First-principles data

amorphous SiO2 with 4.1 OH per nm², N atom (in a molecule with no bond to the surface; bonded to 2 C and Sn; one of 3 alike) of intact adsorbed Sn(NMe2)4, coverage 0.69 per nm² by r2SCAN ΔSCF on r2SCAN+rVV10 geometries (remark: its lab check passed, but had no case like this; one small patch, and a learned potential made the glass; the surface is metastable, as it has a lower form; at best metastable, as a reacted form is lower) -> N 1s BE (vs. E_vac of the adsorbate-free surface, one-point calibration to experiment) 404.08 eV
t-ZrO₂, interstitial manganese atom by DD-RSH-CAM (remark: a lower state may be missing; less sure for a partly filled d or f shell; this method missed its lab check) -> (+3/+2) CTL above the VBM 3.23 eV, (+3/+2) CTL below the CBM 3.44 eV, (+2/+1) CTL above the VBM 5.28 eV, (+2/+1) CTL below the CBM 1.39 eV, (+1/0) CTL above the VBM 5.72 eV, (+1/0) CTL below the CBM 0.95 eV
amorphous WO₃ surface bearing 4.1 OH groups per square nanometer, a model of the native oxide on W metal, reaction [C4H9O3P]H* + Ru(EtCp)2 → [C4H9O3P]Ru(EtCp)* + EtCpH (Ru(EtCp)2 = bis(ethylcyclopentadienyl)ruthenium) at a full inhibitor layer of butylphosphonic acid (bound by BuPO3H2 + OH* → PC4H10O3* + H2O; 1.4 per nm²), less one molecule per cell,, 1.46 nm² periodic slab, gas held at 10 Pa by transition-state theory on optB88-vdW//r2SCAN+rVV10 (remark: not checked against measurements; one patch of a glass that a learned potential made; the product can fall back, so it assumes a further step that takes 1 s; with estimated vibrations) -> log10 of the site-normalized net reaction rate in s⁻¹ at 150 °C, with competing channels neglected -15.0, log10 of the site-normalized net reaction rate in s⁻¹ at 250 °C, with competing channels neglected -11.7, log10 of the site-normalized net reaction rate in s⁻¹ at 350 °C, with competing channels neglected -8.6
loss of one Br atom from adsorbed Al(CH₃)Br₂ to the surface, forming Al(CH₃)Br* and Br*, on Al-terminated Al₃Ti(110) by rev-vdW-DF2 -> length of the breaking Al-Br bond in the transition state 3.27 Å, TS imaginary mode frequency with a frozen slab (absolute value) 42 cm⁻¹, Bader charge on the adsorbate in the transition state (net) -1.20 e, zero-point vibrational energy correction to the forward reaction barrier -0.01 eV
Pt(111) with 3.7 Cl/nm² on the terrace, etch step *PtCl + *Cl → PtCl2(g) (the Pt is an adatom, and takes Cl from the terrace), 1.07 nm² surface cell by r2SCAN+rVV10 (remark: not checked against measurements; a higher saddle may lie on the way; its electronic state is in doubt; the saddle may be that of another motion) -> forward activation energy 0.14 eV, transition-state energy relative to the adsorbed products 0.39 eV
2H-MoTe₂:P (P63/mmc, [P] = 5.4×10²⁰ cm⁻³, 2.08% of Te sites), bulk layered host at its undoped r2SCAN+rVV10 lattice constants, regularly spaced neutral dopants, without spin-orbit effects by TASK on r2SCAN+rVV10 geometries (remark: not checked against measurements; its carriers are neither clearly free nor bound; the valence band edge is ill-defined) -> computed ⟨E⟩ − E_v of the minority-spin impurity band in the bandgap 0.27 eV, computed lower edge of the minority-spin impurity band in the gap relative to the VBM 0.21 eV, computed in-gap impurity band (IB) upper edge for minority spin (VBM = 0) 0.35 eV, occupancy of the minority-spin in-gap impurity band 3 %, P character of the minority-spin in-gap impurity band 16 %, percentage of the dopant-induced minority-spin band in the gap residing on the atoms next to phosphorus 21 %
fluorinated (1̄11) surface of monoclinic ZrO₂ with 18.0 F atoms per nm², reaction ZrH3* + F* + H2(g) → ZrH4* + HF(g) at a top Zr atom (originally bonded to already come out onto the surface, 6.4 Å from its site, and has 6 F), rebuilt surface, 1.33 nm² simulation cell by RPBE//r2SCAN+rVV10 (remark: not checked against measurements; includes a rearrangement of the surface; the surface has many rebuilt forms, and lower ones may exist; the surface is metastable, as it has a lower form) -> ΔE_rxn for the ligand-uptake step 2.00 eV
amorphous InGaZnO4, O atom (of a hydroxyl; neighbours Ga at 1.98 Å (which has 5 O), In at 2.21 Å (5 O), In at 2.54 Å (6 O); H at 0.975 Å; 0.98 Å from the defect) at interstitial H (charge +1; as a hydroxyl; nearest metals Ga at 2.5 Å, In at 2.7 Å, In at 2.8 Å, Ga at 3.1 Å and In at 3.1 Å), 1 eV broadening, energy scale calibrated to ZnO's measured peak by r2SCAN with a full core hole (remark: not checked against measurements; a learned potential made the glass) -> O K-edge XANES peak height (absolute cross section, peak 1 of 2) 1.82 Mb, oxygen K-edge photoabsorption cross section at peak 2 of 2 0.41 Mb
Ru_5 cluster on the clean W-terminated WC(0001) surface, most favorable adsorption geometry found, cluster unreacted with the surface by RPBE (remark: the same calculation in r2SCAN+rVV10 missed its lab check; a larger cell may hold a lower, longer shape) -> energy required to detach a single atom from the cluster onto the bare surface as an isolated adatom 0.60 eV
wurtzite Al₀.₆₇Sc₀.₃₃N(0001) capacitor with short-circuited Mo(110) electrodes, 8 cation planes thick, ordered alloy with zigzag chains of the rarer cation, bcc Mo strained to fit the film, abrupt single-domain model, planes counted from the interface that the polarization points away from by r2SCAN+rVV10 (remark: not checked against measurements) -> DOS at the Fermi level in cation layer 1 0.042 per eV per cation, DOS at the Fermi level in cation layer 2 0.0045 per eV per cation, DOS at the Fermi level in cation layer 3 0.00059 per eV per cation, DOS at the Fermi level in cation layer 4 0.00010 per eV per cation, DOS at the Fermi level in cation layer 5 0.00027 per eV per cation, DOS at the Fermi level in cation layer 6 0.0013 per eV per cation
O interstitial in an amorphous In-Zn mixed oxide (In:Zn = 1:3 by moles of metal), at a site where it rests at charge 0 as a peroxide ion, with O bonded to Zn at 1.99 Å, In at 2.20 Å, In at 2.52 Å, and O bonded to Zn at 1.95 Å, In at 2.14 Å by DD-PBE0 (remark: a learned potential made the glass; not checked against measurements, and a related check on crystals missed; a single hole may be bound too weakly; one site in one model) -> effective electron correlation energy (U) -0.52 eV
gas-phase silylation reaction InCl₃ + Si₂H₆ → In(SiH₃)Cl₂ + SiH₃Cl by PBE0-D3(BJ)//ωB97X-D3(BJ) (remark: not checked against measurements) -> activation enthalpy ΔH‡ at 298 K for the singlet pathway from isolated reactants 91.7 kJ mol⁻¹